DFT results

| Compound | Symmetry | System | Method | Remark | Result |
|---|---|---|---|---|---|
| GaNbHfC | P6̄m2 | - | r2SCAN | - | V/N 15.2 Å3/atom |
| V₂NiCoAs₄ | P3̄m1 | on the lattice of CoNiV2P4 | PBEsol | - | calculated band-gap energy 0.00 eV |
| C24H15NF6O8S8 | P-1 | - | HISS+SOC | - | calculated smallest valence-to-conduction band gap at the same k-point 0.774 eV |
| Ru₄Ti₃Mg | R3̄m | - | vdW-DF-C09 | doubtful: it includes the strain energy of another functional's geometry | E_f -0.57 eV atom⁻¹ |
| ZnPdPtMn | F4̄3m | at 4 GPa | r2SCAN | - | DOS near EF (about ±0.2 eV) 0.406 states/eV per atom; mean Fermi speed 6.573 10⁵ m/s; degree of spin polarisation around EF -26.71 %; maximum spin magnetic moment on a single atom 4.002 μB |
| EuLi₂GeS₄ | I4̄2m | +1.5% biaxial strain in the (100) plane | PBEsol | - | V/N 20.0 Å3/atom |
| Mo2GaC MAX phase | P63/mmc | - | LDA+SOC | - | DOS near EF (about ±0.2 eV) 0.588 states/eV per atom |
| Li2CeN2 | P-3m1 | - | HSE06 | doubtful: it includes the strain energy of another functional's geometry | E_f -1.13 eV atom⁻¹ |
| Sn₂Cu₃Co₃ | Pmmm | - | PBEsol | - | V/N 12.9 Å3/atom |
| Co₂NiTi | P4/mmm | - | r2SCAN | doubtful | V/N 11.6 Å3/atom |
| TaMnSe5 | P21/m | - | rVV10 | not the ground state | V/N 22.5 Å3/atom |
| AlCr₄N₃ | P6₃/mmc | on the lattice of Ti4AlN3 | r2SCAN | - | DOS near EF (about ±0.4 eV) 0.378 states/eV per atom; degree of spin polarisation around EF 20.22 %; maximum spin magnetic moment on a single atom 2.929 μB |
| C₆H₈O₄ | P1 | +2.4% biaxial strain in the (010) plane | HSE06+D3 | doubtful | direction-averaged hole mass mh (harmonic mean) 4.646 mₑ |
| COSe | R3m | on the lattice of COS | mTASK | - | calculated smallest valence-to-conduction band gap at the same k-point 5.533 eV |
| Zn₂Hg₃S₅ | R3m | - | HSE06 | - | calculated smallest valence-to-conduction band gap at the same k-point 1.011 eV |
| VSb₃Se₈ | R3̄m | - | vdW-DF | - | DOS near EF (about ±0.4 eV) 0.390 states/eV per atom; degree of spin polarisation around EF 16.52 %; maximum spin magnetic moment on a single atom 1.526 μB |